Formula & System & Functional & Remark & Defect-induced Ti 2p BE shift in the initial-state approximation (one atom, 3.4 Å from the defect center) [eV] & Defect-induced Hf 4f BE shift in the initial-state approximation (one atom, 3.4 Å from the defect center) [eV] & Defect-induced Hf 4f BE shift in the initial-state approximation (one atom, 3.5 Å from the defect center) [eV] \\
\hline
TiN(001)/monoclinic HfO2(010)/TiN(001) capacitor with excess oxygen (3.7 atoms/nm²) & interstitial F (2.6 Å into the monoclinic HfO2(010) from the electrode's outer plane; nearest its centre are F at 0.0 Å, Hf at 2.0 Å and Hf at 2.1 Å) in a stack & PBEsol on r2SCAN geometries & atoms' shifts narrowly missed their lab check; one small model of the interface; includes a wider rearrangement of the stack & 0.05 & -0.05 & 0.03 \\